Calculated properties

PET-OMAD-S (machine-learned potential) run on orthorhombic YCu₂Ga₂ in #69 finished: V/N = 16.6 Å^3/atom
r2SCAN+rVV10 run on monoclinic Ti₄PbSiN₂ in #10 (remark: doubtful: the cells may differ in a second way, such as a distortion that only some of them made, so their differences needn't come from the stated change) finished: near-Fermi-level density of states (DOS, window half-width ≈ 0.4 eV) = 0.534 states/eV per atom, ΔH_mix relative to Ti₂PbN (R3̄m) and Ti₂SiN (R3̄m) = 42.88 meV per atom
r2SCAN meta-GGA run on cubic ordered Hf₀.₅Ti₀.₅Zn in #225, substitutional Hg impurity at the Zn site (HgZn), 1-in-16 replacement finished: a-axis lattice constant = 6.439 angstrom, mean dopant-site bond length (CN = 8) = 2.853 angstrom, per-atom volume change ΔV/V_0 = 1.381 %
r2SCAN meta-GGA run on rhombohedral InGaPAs in #160, neutral missing As atom (VAs) (site 2 of 4), 48-site supercell (remark: doubtful: the moment doesn't fit the electron count, so bands are partly filled on this k-mesh) finished: total magnetization of the cell = 0.750 μ_B, largest local spin magnetic moment μ_spin = 0.072 μ_B
OFR2 run on Co2PtSi2, (100) film, about 13 Å thick (on the ordered crystal's own axes) finished: work function = 4.82 eV
PET-MAD-S 1.6 (machine-learned potential) run on monoclinic BaHBr₂ in #10 finished: bulk modulus = 26 GPa
r2SCAN meta-GGA run on orthorhombic Ba₄Au₃Al in #25, neutral missing Ba atom (VBa) (site 3 of 4), 32-site supercell finished: near-Fermi-level density of states (DOS, window half-width ≈ 0.4 eV) = 0.731 states/eV per atom
HSE06 hybrid DFT run on Sn4MgZnO6 in Pm finished: median energy of optical excitations = 4.990 eV, ΔH_mix relative to Sn₂ZnO₃ (Pmn21) and Sn₂MgO₃ (Pmn21) = 0.815 meV per atom
DFT (PBEsol) run on Hf3ZrSb2As2 in P3m1, neutral Hf-on-Zr antisite, 32-atom cell finished: near-Fermi-level density of states (DOS, window half-width ≈ 0.4 eV) = 0.279 states/eV per atom
MACE-MPA-0 (machine-learned potential) run on triclinic V₃Mo₃Al in #2, (001) surface, 11.4 Å thick film finished: surface formation energy = 2.43 J m⁻²
r2SCAN meta-GGA run on orthorhombic CsCdZn₃As₃ in #25, neutral native Cd interstitial (Cdᵢ), 32-site supercell finished: largest displacement of a host atom = 0.211 angstrom
r2SCAN meta-GGA run on C15 NbCr2 in Fd-3m, Fe substituting for Cr, 1 in 16 finished: near-Fermi-level density of states (DOS, window half-width ≈ 0.4 eV) = 1.107 states/eV per atom
r2SCAN meta-GGA run on rhombohedral IrRh₂CoAl₄ in #166, (112̄0) surface, 6.2 Å thick film finished: computed band gap = 0.00 eV
r2SCAN meta-GGA run on trigonal BaV₂F₆ in #162, (101̄1) surface, 14.3 Å thick film (remark: not the ground state) finished: EA = 1.49 eV
PET-OMat-S (machine-learned potential) run on pyrochlore Lu₂Sn₂O₇, substitutional Y impurity at the Lu site (YLu), 1-in-8 replacement finished: substitution energy E_sub = -0.02 eV
HSE06 hybrid DFT run on PtNiCu2 in I4/mmm, neutral Cu vacancy, 32-atom cell (remark: doubtful: the cells may be in different spin or electronic states, so their differences needn't come from the stated change) finished: near-Fermi-level density of states (DOS, window half-width ≈ 0.4 eV) = 0.286 states/eV per atom
DFT (PBEsol) run on RhBiS2 in R-3m, Mn substituting for Rh, 25% Mn (remark: doubtful) finished: total magnetization of the cell = 2.437 μ_B
r2SCAN meta-GGA run on Au4In3SnSb4 in Cm, Ga substituting for In (next to 4 Au, 3 Sb and 3 Sn), 1 in 9 finished: a-axis lattice constant = 8.049 angstrom, lattice parameter b = 4.662 angstrom, unit-cell parameter c = 16.31 angstrom, mean dopant-site bond length (CN = 10) = 3.083 angstrom, per-atom volume change ΔV/V_0 = -0.586 %
r2SCAN meta-GGA run on tetragonal K₂VFCl₄ in #123, substitutional Co impurity at the vanadium site (Co_V), 1-in-4 replacement finished: near-Fermi-level density of states (DOS, window half-width ≈ 0.4 eV) = 0.336 states/eV per atom, electron spin polarization in an energy window around E_F = 50.10 %, total magnetization of the cell = 8.31 μ_B, largest local spin magnetic moment μ_spin = 2.667 μ_B
HSE06 hybrid DFT run on cubic Fe₂Ir₂O₇ in #227 (remark: not the ground state; doubtful) finished: largest local spin magnetic moment μ_spin = 4.173 μ_B
HSEsol run on tetragonal BaPdN in #131, substitutional C impurity at the N site (CN), 1-in-8 replacement finished: near-Fermi-level density of states (DOS, window half-width ≈ 0.4 eV) = 0.340 states/eV per atom
PET-OMat-S (machine-learned potential) run on monoclinic VMoSb₄ in #8, substitutional Bi impurity at the Sb site (Bi_Sb) (next to 2 Mo, 3 Sb and 1 V), 1-in-24 replacement finished: substitution energy E_sub = 0.69 eV
HLE17 run on cubic YRhPdZn in #216 finished: near-Fermi-level density of states (DOS, window half-width ≈ 0.2 eV) = 0.512 states/eV per atom, avg. Fermi velocity v_F = 4.758 10⁵ m/s
r2SCAN meta-GGA run on orthorhombic VMo₁₁ in #71, (001) surface, 13.2 Å thick film finished: work function = 4.57 eV
r2SCAN+SOC run on cubic La₆In₂O in #225, neutral La antisite on the In site (LaIn), 36-atom supercell, elemental reference states finished: ΔE_f = 2.43 eV
optB88-vdW run on SrCu3O4 in Pm-3n finished: near-Fermi-level density of states (DOS, window half-width ≈ 0.4 eV) = 0.424 states/eV per atom
vdW-DF2 run on tetragonal Hf₂Nb₂In in #139, substitutional Ag impurity at the In site (AgIn), 1-in-5 replacement (remark: doubtful: it includes the strain energy of another functional's geometry) finished: substitution energy E_sub = 0.00 eV
HSE06 hybrid DFT run on RbNaO in P4/nmm, (100) surface, 6.1 Å film finished: mean nearest-neighbour distance = 2.471 angstrom, extent of the slab's atomic coordinates along the surface normal = 5.214 angstrom, smallest interatomic separation = 2.204 angstrom
HSEsol run on tetragonal SrCoSi in #129, (100) surface, 5.8 Å thick film finished: work function = 2.59 eV
DFT-LDA run on trigonal WTi₂S₆ in #162 finished: near-Fermi-level density of states (DOS, window half-width ≈ 0.4 eV) = 0.605 states/eV per atom, largest local spin magnetic moment μ_spin = 0.000 μ_B
DFT (PBEsol) run on orthorhombic Ti₂Pt₃ in #63, (010) surface, 7.1 Å thick film finished: surface formation energy = 1.74 J m⁻²
r2SCAN meta-GGA run on rhombohedral NaYSSe in #160, (112̄0) surface, 4.0 Å thick film finished: ionisation energy = 5.79 eV